Computed values

isolated neutral Se–Au diatomic system, lowest state found, referenced to the free atoms | scalar-relativistic MP2 (remark: not checked against measurements) | interaction energy (1.8 Å apart): 1.815 eV | interaction energy (2 Å apart): -1.385 eV | interaction energy (2.2 Å apart): -2.278 eV
Si₀.₅Ge₀.₅(100)(2×1) surface with one hydrogen atom bonded to each end of every dimer, surface Si atom (bonded to 3 Ge, and to O of the adsorbate; level with the adsorbate-free surface's top heavy atom) beside reacted butanal (turned into C4H9O (with H from the slab, on Si)), surface coverage 0.82 nm⁻² | HSE06 ΔSCF on r2SCAN+rVV10 geometries (remark: one random arrangement of the alloy; other products may be lower) | core-level Si 2p3/2 binding energy (from the vacuum level of the adsorbate-free surface, calibrated to one measured line): 104.80 eV | core-level Si 2p3/2 binding-energy shift (relative to the substrate's own line): 0.79 eV